Compound  System  Functional  Remark  Result
a-SiO2 with a surface OH coverage of 4.1 per nm²  trichloro(cyclopentadienyl)hafnium adsorbed on a full inhibitor layer of (dimethylamino)trimethylsilane (bound by SiMe3(NMe2) + H* → SiC3H9* + C2H7N; 2.8 per nm²), cell footprint 1.45 nm²  ωB97M-V//r2SCAN+rVV10  not checked against measurements; one patch of a glass that a learned potential made; the slab has a lower form  E_ads of the molecule (negative = bound) -0.69 eV
low-density a-InGaZnO4 (ρ = 5.24 g/cm³)  O atom (bonded to 1 Ga and 2 Zn; 2.36 Å from the defect) at interstitial H (charge +1; as a hydroxyl; nearest metals Zn at 2.6 Å, In at 2.6 Å, In at 2.7 Å, Zn at 2.9 Å and Zn at 3.1 Å)  r2SCAN  not checked against measurements; a learned potential made the glass; without the cell's charged background, about 0.2 eV higher per unit of positive charge; with the core hole its sign may differ  O 1s binding energy shift in the initial-state approximation, relative to the O mean in the pristine film 0.33 eV; initial-state contribution to the O 1s binding energy shift, referenced to the same atom with no defect present 0.29 eV
CsCl-type NiAl(110) with a flat, clean surface  93 Å² surface cell  PBEsol + Boltzmann transport  the same calculation in r2SCAN missed its lab check on pure metals  1 − p, with p the Fuchs specularity parameter (0 for specular reflection) 0.192; Δρ·d per surface, thick-film limit, averaged over current directions 2.64 μΩ cm nm; resistivity increase due to surface scattering times film thickness, per surface, for thick films carrying current along [001] 2.71 μΩ cm nm; resistivity increase due to surface scattering times film thickness, per surface, for thick films carrying current along [1-10] 2.56 μΩ cm nm; non-specularity 1 − p of electron scattering, unrelaxed geometry (0 if specular) 0.175; resistivity size-effect coefficient per surface, Δρ × t, thick-film limit, diffuse limit (p = 0) 13.77 μΩ cm nm
gaseous InMe2(NC4H8)⁺  doublet, cation of: dimethyl(pyrrolidino)indium  ωB97X-D3(BJ)  -  center–ligand internuclear distance R(In–C) 2.099 angstrom; In–N distance 2.268 angstrom; ∠C–In–C 156 deg; C–In–N valence angle 102 deg
reaction Ru(C2H5)Cp(CO)2* + O* → Ru(CH3CH)Cp(CO)2* + OH* on Ru(10-15)  -  harmonic transition-state theory on rev-vdW-DF2  this method missed its lab check on barriers  log10 of the forward reaction rate per site in s⁻¹ at unit coverages and 200 °C -13.0; log10 of the forward reaction rate per site in s⁻¹ at unit coverages and 300 °C -8.4; log10 of the forward reaction rate per site in s⁻¹ at unit coverages and 400 °C -5.1; lg(k_rev/s⁻¹) at 300 °C, site-normalised, unit coverages -12.6
the reaction RuCl4* + AlH2* → AlH2Cl* + RuCl3* on Al-terminated RuAl(100)  -  harmonic transition-state theory on r2SCAN+rVV10//rev-vdW-DF2  the same calculation in rev-vdW-DF2 missed its lab check on barriers; a bond is so stretched that an adsorbate may be little more than its pieces  lg(k_rev/s⁻¹) at 300 °C, site-normalised, unit coverages 1.0
a-TiO2 with a surface OH coverage of 4.1 per nm²  H2O adsorbed on a full inhibitor layer of trimethoxy(propyl)silane (bound by Si(nPr)(OMe)3 + H* → SiC5H13O2* + CH4O; 2.0 per nm²), cell footprint 1.46 nm²  ωB97M-V//r2SCAN+rVV10  r2SCAN+rVV10 missed its lab check on layers' densities and losses; one patch of a glass that a learned potential made; the reference surface relaxed to a lower form  E_ads of the molecule (negative = bound) -0.89 eV
4-atom Ag cluster adsorbed on H-passivated Si(100)-2×1, one H bonded to every dimer atom  unreacted adsorbed state  rev-vdW-DF2  the same calculation in r2SCAN+rVV10 missed its lab check; rests on an intact structure that is metastable against reacting with the surface; the flat form isn't level  energy of the heaped or upright form less the flat-lying form 0.03 eV